Calculated properties

An O atom (bonded to 2 In, 1 Ga and 1 Zn; 2.78 Å from the defect) at interstitial H (charge -1; as H on metal; nearest metals Zn at 1.7 Å, In at 2.0 Å, Zn at 2.1 Å, Ga at 2.7 Å and Ga at 3.4 Å) in InGaZnO4 quenched into the amorphous state at 270 K ps⁻¹ was studied in LAK on r²SCAN geometries (remark: such values missed their lab check; a learned potential made the glass; usually not the lowest form at this charge), where its ¹⁷O QCC (C_Q) equals -2.17 MHz.
An N atom (in N2; bonded to N, and to Ni of the surface) of reacted N2O (split into N2 (on Ni) and O (on Si)) on clean NiSi(010) surface (indexed in Pnma with b as the shortest axis) (surface coverage 0.89 nm⁻²) was studied in r²SCAN ΔSCF on r²SCAN+rVV10 geometries (remark: not checked against measurements; the thin slab distorts; the surface is metastable, as it has a lower form; other products may be lower), where its core-level N 1s binding-energy shift (relative to N bonded to N and O in gaseous N2O, after adding the adsorbate-free surface's work function) equals -7.38 eV, its initial-state part of the N 1s shift (relative to N bonded to N and O in gaseous N2O, after adding the adsorbate-free surface's work function) equals -2.75 eV and its final-state (screening) part of the N 1s shift (relative to N bonded to N and O in gaseous N2O, after adding the adsorbate-free surface's work function) equals -4.63 eV.
the first intermediate in the aqueous oxidation of the Si-Si bond of Si(SiH3)3-SiH3 (a cluster model of silicon) by HO2⁻ (3 further explicit waters, etchant at 1 mol/L, multistep oxidation; at this point: with the bond whole) was studied in B3LYP-D4/C-PCM, where its length of the Si–Si bond to the leaving group equals 2.357 Å.
Within r²SCAN+rVV10, a Zn atom (in C6H18HfN3OZn; bonded to O and N, and to 2 O of the surface) of the adsorbed product of the step Zn-O-H* + Hf(NMe2)4 → Zn-O-Hf(NMe2)3* + HNMe2 (earlier: ZnMe2 binds at O-H and loses Me as CH4, then H2O replaces the grafted group's Me with OH, releasing CH4) on (101) surface of α-cristobalite SiO2 with a single-silanol density of 4.9 nm⁻² (surface coverage 0.61 nm⁻²) (remark: the product may have lower forms) is found to have an interatomic distance between bonded Zn and O atoms of 1.96 Å, an interatomic distance between bonded Zn and N atoms of 2.08 Å, a shortest adsorbate–surface Zn–O distance of 1.83 Å, a distance from Zn to the farthest surface O atom bonded to it of 2.17 Å and a height h above the top non-H atom of the adsorbate-free slab of 0.8 Å.
An O atom (neighbours Zn at 1.99 Å (which has 4 O), Zn at 2.01 Å (4 O), Zn at 2.11 Å (4 O), In at 2.18 Å (6 O)) in amorphous InGaZnO_x (In/Ga/Zn molar ratio 1/1/4) (quenched, defect-free, sample ID 4, 1 eV broadening applied, energy calibrant: measured ZnO peak) was studied in r²SCAN with a full core hole (remark: such values missed their lab check; a learned potential made the glass), where its rising-edge energy at 0.25 Mb in the O K-edge absorption spectrum equals 531.93 eV, its O K-edge absorption centroid position in the 528–548 eV window equals 538.21 eV, its oxygen K-edge absorption peak energy (1st of 2 peaks) equals 534.8 eV and its O K-edge absorption peak energy (2nd of 2 peaks) equals 543.9 eV.
CH3 adsorbed on a (0001) ruthenium surface already carrying 6.9 CH3 per square nanometer (lateral cell area: 1.02 nm²) was studied in r²SCAN+rVV10//rev-vdW-DF2 (remark: the same calculation in rev-vdW-DF2 missed its lab check on clean surfaces), where its binding energy to the surface (negative if bound) equals -1.88 eV and its adsorption energy relative to that on the clean surface (positive = destabilized) equals 0.58 eV.
Within ωB97M-V/SMD//B3LYP-D4 with no outer waters and a literature proton hydration energy, the reaction [FeCl2(H2O)4] ⇌ [FeCl2(OH)(H2O)]⁻ + 2 H2O + H⁺ in aqueous solution (remark: this method missed its lab check; the method's mean absolute error on like measurements is 4.1 log units) is found to have a dissociation constant (pKa, 25 °C) of 6.3 and a standard Gibbs free energy of reaction at 25 °C of 35.8 kJ mol⁻¹.
Within ωB97M-V without VV10//ωB97X-D3(BJ), gaseous Ru(CO)5 (name: pentacarbonylruthenium) (remark: not checked against measurements) is found to have an orientationally averaged static electronic polarizability of 16.6 Å^3.
C2H5 adsorbed on Al-terminated Al3Ta(110) was studied in rev-vdW-DF2, where its Bader charge on the adsorbate (net) equals -0.72 e, its ΔΦ_ads at an area of 1.4 nm² per adsorbate equals 0.15 eV and its ω_max of the adsorbate (harmonic) equals 2971 1/cm.
Within transition-state theory on HSE06-D3(BJ)//r²SCAN+rVV10, HfCl4 adsorbed on a full inhibitor layer of 3-hexyne (bound by hexyne + H* → C6H11*; 2.7 per nm²), less one molecule per cell, on amorphous MoO3 with an OH density of 4.1 nm⁻², as a model of native Mo oxide (lateral cell area 1.46 nm², under 10 Pa of gas) (remark: not checked against measurements; one patch of a glass that a learned potential made; with estimated vibrations) is found to have a log₁₀ of the equilibrium fractional surface coverage of the undissociated molecule at 250 °C, reactions excluded of -3.5.
the reaction TaO(NH2)(g) → TaO(g) + NH2(g) was studied in ωB97M-V//ωB97X-D3(BJ) (remark: not checked against measurements; spin-contaminated), where its BDE(0 K) equals 4.04 eV.
Within harmonic transition-state theory on rev-vdW-DF2, the reaction Zr(CH3NCH2)* → Zr* + CH3NCH2* on Si-terminated ZrSi2(021) (axes c < a < b) (remark: this method missed its lab check on barriers) is found to have a 200 °C forward rate constant, log10(k/s⁻¹) of 0.6, a 300 °C forward rate constant, log10(k/s⁻¹) of 2.6, a 400 °C forward rate constant, log10(k/s⁻¹) of 4.1 and a log10(k_rev/s⁻¹) at 300 °C, per site at unit coverages of 5.1.
The band of the rock of CH3 bonded to Si (the highest in wavenumber of 3 such; 3 modes per cell) at the reacting site after the step Si-H* + SiMe3(NMe2) → Si-SiMe3* + HNMe2 on H/4H-SiC(0001) (1 ML, Si on-top sites) (A_cell = 1.0 nm²) was studied in DFT-PBEsol (remark: not checked against measurements; the product may have lower forms; rough, from few k-points), where its IIR per cell (in-plane, x + y) equals 200 km/mol.
Within r²SCAN on HSE06 geometries, a vacancy on the phosphorus sublattice in 3C-GaP (charge -2, spin 1/2, about C2 symmetry, nucleus: Ga with 3 P at 2.39 to 2.58 Å and 1 Ga at 2.73 Å, 3.25 Å from the atom with the most spin, mean of 2 alike) (remark: this charge is never the stable one; rough, as it's sensitive to the k-mesh; the isotropic part lacks core polarization; in a test radical the isotropic part was over 25% off the all-electron value) is found to have an A_iso(⁶⁹Ga) of 388 MHz and a dipolar hyperfine coupling T(⁶⁹Ga) (A∥ = A_iso + 2T) of 11.7 MHz.
Within r²SCAN+rVV10, the reaction [C4H10O3P]H* + HfCl4 → [C4H10O3P]HfCl3* + HCl at a full inhibitor layer of butylphosphonic acid (bound by BuPO3H2 + OH* → PC4H10O3* + H2O; 3.4 per nm²), less one molecule per cell, on amorphous TiO2 with 4.1 OH per 100 Å² of surface (slab cell with a surface area of 1.46 nm²) (remark: not checked against measurements; an unconfirmed saddle; one patch of a glass that a learned potential made; the reference layer relaxed to a lower form) is found to have an ETS − E(separated reactants) of -0.64 eV and an activation energy from the adsorbed state of 0.72 eV.
Within r²SCAN-D4/SMD//B3LYP-D4 with no outer waters, the aqueous conversion of [FeF4(H2O)2]⁻ (octahedral, sextet) to [FeF4]⁻ (tetrahedral, sextet) (balanced by liquid water) (remark: not checked against measurements) is found to have a standard-state Gibbs free energy change (25 °C) of -2.8 kJ mol⁻¹.
Within RPBE//r²SCAN+rVV10, the etch step *YF3 + HCl(g) → *YF3-Cl + H (on 1 O) (HCl splitting its H-Cl bond) on fluorinated bixbyite Y2O3(111) with 9.3 F/nm² (A = 1.94 nm² per surface cell) (remark: not checked against measurements; the surface has many forms, and lower ones may exist) is found to have a reaction energy ΔEr from the isolated reactants to the product of -0.83 eV.
A manganese interstitial defect in zinc-blende Si0.5Ge0.5 (ordered alloy, total magnetic moment 4 μB for q = +1 and 3 μB for q = 0) was studied in DFT-r2SCAN (remark: the spin is unsure; such values missed their lab check), where its spectral width of the emission at T = 0 K (h⁺ capture, initial q = 0) equals 0.08 eV.
Within DFT-r2SCAN, an oxygen interstitial defect paired with a hydrogen interstitial defect in diamond-cubic Ge (Fd-3m) (at the measured lattice, charge +1, C2 symmetry, local vibrational mode: the 5th highest of 5) is found to have a kinetic energy fraction of the mode localized on the smaller contributor of the 2 Ge neighbors at 1.90 Å from the defect O of 0.03 and a tilt of the defect H atom's oscillation direction away from ⟨111⟩ of 16 degrees.
Zn interstitial in a-Si4O5N2 (charge state 0, averaged over cells) was studied in DFT-r2SCAN (remark: not checked against measurements; a learned potential made the glass), where its Em (10 Å, from lowest-energy site) equals 2.15 eV.
a single Co atom on free-standing graphene with a three-atom vacancy was studied in RPBE on r²SCAN+rVV10 geometries (remark: not checked against measurements; leaving the opening costs more; this method shows no barrier at that structure), where its activation energy for penetration of the sheet from the site where it lands equals -0.01 eV.
Zinc substituting for indium in zinc-blende InAs (F-43m) ([defect] = 1×10²⁰ cm⁻³, q = -1, ignoring scattering from mobile carriers) was studied in HSE06 (partly with r²SCAN force constants) + T-matrix and Boltzmann transport (remark: the same calculation in r2SCAN missed its lab check on dopants that give free carriers; the change in the bonds probably reaches beyond the atoms calculated), where its κL (300 K, defect mass perturbation only) equals 24.5 W m-1 K-1.
Within r²SCAN+rVV10, a coherent epitaxial Ta film on Ir(110) (2 ML thick) is found to have a work function of 4.15 eV, a d_min(first layer–Ir_sub) of 2.74 Å, a q_Bader per atom (first layer) of 0.80 e, a magnitude of the Hirshfeld spin population N↑ − N↓ per atom in the top layer of 0.40 μB and an Ed − EF of the surface layer of 0.98 eV.
the gas-phase dissociative electron attachment e⁻ + SiMe(NH2)3 → Si(NH2)3 + CH3⁻ was studied in B2GP-PLYP-D3(BJ)//ωB97X-D3(BJ) (remark: not checked against measurements), where its thermochemical threshold Eth(0 K) equals 3.98 eV.
ZnEt2 adsorbed on hydroxylated wurtzite ZnO(10-10), with 3.0 terminal OH, 3.0 bridging OH and 3.0 H2O per nm² (molecular adsorption, coverage 0.75 nm⁻²) was studied in ωB97M-V//r²SCAN+rVV10 (remark: not checked against measurements), where its ΔE_ads (negative means binding) equals -0.79 eV.
The reaction Hf(NMe2)4 → C8H23HfN4* + H* (by C-H scission; Hf(NMe2)4 = tetrakis(dimethylamido)hafnium) at a full inhibitor layer of acetic acid (bound by AcOH → C2H3O* + O* + ½ H2; 3.9 per nm²) on clean molybdenum (110) surface (slab cell with a surface area of 1.54 nm²) was studied in rev-vdW-DF2//r²SCAN+rVV10 (remark: not checked against measurements), where its ETS − E(separated reactants) equals 0.29 eV, its activation energy from the adsorbed state equals 1.06 eV and its increase in TS energy caused by the inhibitor, relative to the uninhibited surface, each at its best site equals 3.11 eV.
Al0.67Sc0.33N (wurtzite), Ga content 50% of cation sites (fully relaxed Ga24Sc16Al8N48 supercell, one special quasi-random structure) was studied in DFT (LDA) (remark: the same calculation in r2SCAN+rVV10 missed its lab check), where its high-frequency dielectric constant perpendicular to the c axis equals 5.94 and its ε∞ (E ∥ c) equals 6.17.
An O atom (bonded to 2 In and 1 Ga; 3.47 Å from the defect) at an O vacancy holding one H (charge -1; as H on metal; the missing O was bonded to 3 In and 1 Zn; nearest metals Zn at 1.9 Å, In at 2.2 Å, In at 2.2 Å, In at 2.8 Å and Zn at 3.5 Å) in amorphous In-Ga-Zn oxide (In:Ga:Zn = 2:1:1) was studied in DFT-r2SCAN (remark: not checked against measurements; a learned potential made the glass; it may ionize in a larger cell; metals trap two of the electrons, and in HSE06 such forms are almost never as stable as charge +1; without the cell's charged background, about 0.2 eV higher per unit of positive charge; with the core hole its sign may differ), where its initial-state O 1s core-level shift (CLS) from the mean O binding energy in the defect-free film equals -0.31 eV and its initial-state chemical shift of the O 1s XPS binding energy from the same atom's defect-free value equals -0.18 eV.
Within r²SCAN+rVV10, Ti-substituted Pca2₁ Hf0.5Zr0.5O2, 6.25% of cation sites ((111) layer under equibiaxial strain of +2%, one Hf15Zr15Ti2O64 special quasi-random cell, domain-wall-free switching with interchange of spacer and polar sublayers) (remark: this method missed its lab check; another path to the same state is lower; real films switch at far lower fields) is found to have an ideal coercive field from the steepest point of the switching energy profile, forward of 10.5 MV/cm and a backward intrinsic coercive field (maximum-slope estimate from the switching path) of 10.8 MV/cm.
Co(ads) on CoSi2(110), mixed Co–Si termination (lateral cell area: 1.21 nm²) was studied in r²SCAN+rVV10//rev-vdW-DF2 (remark: not checked against measurements; may include the slab's own magnetism), where its ΔEf per adsorbate at 23.9 nm^-2 vs. Co(s), mean equals 0.14 eV.
Within harmonic transition-state theory on optB88-vdW//rev-vdW-DF2, C2H5* dissociation to C2H4* + H* at the (0001) surface of cobalt (remark: the same calculation in rev-vdW-DF2 missed its lab check on barriers) is found to have a 200 °C forward rate constant, log10(k/s⁻¹) of 11.2, a 300 °C forward rate constant, log10(k/s⁻¹) of 11.4, a 400 °C forward rate constant, log10(k/s⁻¹) of 11.6 and a log10(k_rev/s⁻¹) at 300 °C, per site at unit coverages of 8.1.
Within PBEsol ΔSCF on r²SCAN+rVV10 geometries, an N atom (in C4H12NSi; bonded to 2 C and Si) of the adsorbed product of the step N-H* + SiH2(NEt2)2 → N-SiH2(NEt2)* + HNEt2 on β-Si3N4(0001) (6.0 NH2/nm², 6.0 NH/nm²) (surface coverage 0.67 nm⁻²) (remark: its lab check passed, but had no case like this; the product may have lower forms) is found to have a N 1s BE (vs. E_vac of the adsorbate-free surface, one-point calibration to experiment) of 402.65 eV and a N 1s core-level shift with respect to the substrate line of 2.10 eV.